CuBe in Pm-3m, cleavage on the (211) plane, cut between atomic planes 1.09 Å apart, with Cu and Be outermost on both sides by PBEsol on rescaled r2SCAN geometries (remark: not checked against measurements) → relaxed work of separation (both faces together, in the 1×1 cell) 4.50 J/m², rigid work of separation (both faces together, unrelaxed) 4.88 J/m², peak traction (in rigid separation, estimated at r2SCAN's peak opening) 28.9 GPa
amorphous Ga-Zn oxide (Ga:Zn = 1:1), Ga atom (neighbours O at 1.77, 1.82 and 1.88 Å; H at 1.60 Å; nearest metal Zn at 2.93 Å; 1.59 Å from the defect) at an O vacancy holding one H (charge +1; as H on metal; the missing O was bonded to 2 Ga and 1 Zn; nearest metals Ga at 1.6 Å, Ga at 2.0 Å, Zn at 2.5 Å, Zn at 3.1 Å and Zn at 3.3 Å) by LAK on r2SCAN geometries (remark: such values missed their lab check; a learned potential made the glass; the sign means little, as η is near 1) → quadrupole coupling C_Q of ⁷¹Ga -12.9 MHz, field-gradient asymmetry η 0.94
monoclinic HfO2 in P21/c, In on Hf's site next to Ta on Hf's site, charge -1, spin 1/2, about C1 symmetry, nucleus: O with 1 Ta at 2.02 Å and 2 Hf at 2.07 to 2.12 Å, 2.02 Å from the atom with the most spin by HSE → principal ¹⁷O hyperfine value (smallest in size) -1.72 MHz, principal ¹⁷O hyperfine value (middle in size) 6.03 MHz, principal ¹⁷O hyperfine value (largest in size) 8.33 MHz, core-polarization part of the isotropic ¹⁷O hyperfine coupling 0.18 MHz
α-alumina, Cl(O)–Ga(Al) complex, charge +2, spin 1/2, about C1 symmetry, nucleus: Cl with 3 Al at 2.14 to 2.27 Å and 1 Ga at 2.33 Å, part of the defect, 2.76 Å from the atom with the most spin by PBEsol on HSE06 geometries (remark: the isotropic part lacks core polarization; in a test radical the isotropic part was over 25% off the all-electron value) → isotropic ³⁵Cl hyperfine coupling a -0.25 MHz, axial ³⁵Cl hyperfine coupling b (A∥ = a + 2b) 2.31 MHz